Simulation summary

Crystal & Symmetry & Theory & Remark & Result \\
\hline
trigonal Li$_{2}$ThCl$_{6}$ & P$\bar{3}$1m & r²SCAN & - & strongest infrared line 192 cm⁻¹; strength of the strongest infrared line 1650 km/mol per formula unit; strength per volume of all the infrared lines 12.93 km/mol per Å³; share of the strongest infrared line in the strength of all 58 %; highest vibration at Γ, without the longitudinal shift 297 cm⁻¹ \\
hexagonal Zn(OH)Cl & P6$_{3}$mc & r2SCAN+D3 & with a line 93% as strong at 755 cm⁻¹ & strongest infrared line 3682 cm⁻¹ \\
rhombohedral BaNi$_{4}$O$_{8}$ & R$\bar{3}$m & r2SCAN+U & - & strongest infrared line 532 cm⁻¹; strength of the strongest infrared line 3897 km/mol per formula unit; strength per volume of all the infrared lines 40.74 km/mol per Å³; share of the strongest infrared line in the strength of all 54 %; highest vibration at Γ, without the longitudinal shift 650 cm⁻¹ \\
orthorhombic Sr$_{2}$CuF$_{6}$ & Cmce & r2SCAN+U & - & strongest infrared line 312 cm⁻¹; strength of the strongest infrared line 315 km/mol per formula unit; strength per volume of all the infrared lines 13.65 km/mol per Å³; share of the strongest infrared line in the strength of all 17 %; highest vibration at Γ, without the longitudinal shift 514 cm⁻¹ \\
rhombohedral Mg$_{2}$P$_{2}$Se$_{6}$ & R$\bar{3}$ & r2SCAN+rVV10 & - & strongest infrared line 215 cm⁻¹; strength of the strongest infrared line 663 km/mol per formula unit; strength per volume of all the infrared lines 9.94 km/mol per Å³; share of the strongest infrared line in the strength of all 56 %; highest vibration at Γ, without the longitudinal shift 495 cm⁻¹ \\
orthorhombic SrCa$_{2}$Ti$_{2}$O$_{7}$ & Cmc2$_{1}$ & r²SCAN & - & strongest infrared line 174 cm⁻¹; strength of the strongest infrared line 4693 km/mol per formula unit; strength per volume of all the infrared lines 131.84 km/mol per Å³; share of the strongest infrared line in the strength of all 24 %; highest vibration at Γ, without the longitudinal shift 820 cm⁻¹ \\
tetragonal BaCu$_{2}$O$_{2}$ & I4$_{1}$/amd & r2SCAN+U & with a line 98% as strong at 561 cm⁻¹ & strongest infrared line 593 cm⁻¹ \\
CuMnVO4 & Cmcm & r2SCAN+U & with a line 93% as strong at 697 cm⁻¹ & strongest infrared line 799 cm⁻¹ \\
cubic BiCu$_{3}$Co$_{4}$O$_{12}$ & Im$\bar{3}$ & r2SCAN+U & - & strongest infrared line 607 cm⁻¹; strength of the strongest infrared line 4474 km/mol per formula unit; strength per volume of all the infrared lines 48.31 km/mol per Å³; share of the strongest infrared line in the strength of all 51 %; highest vibration at Γ, without the longitudinal shift 683 cm⁻¹ \\
rhombohedral MgMnF$_{6}$ & R$\bar{3}$ & r2SCAN+rVV10 & - & strongest infrared line 613 cm⁻¹; strength of the strongest infrared line 1224 km/mol per formula unit; strength per volume of all the infrared lines 32.05 km/mol per Å³; share of the strongest infrared line in the strength of all 42 %; highest vibration at Γ, without the longitudinal shift 653 cm⁻¹ \\
BaMnF4 & Cmc21 & r2SCAN+U & - & strongest infrared line 199 cm⁻¹; strength of the strongest infrared line 328 km/mol per formula unit; strength per volume of all the infrared lines 14.76 km/mol per Å³; share of the strongest infrared line in the strength of all 23 %; highest vibration at Γ, without the longitudinal shift 447 cm⁻¹ \\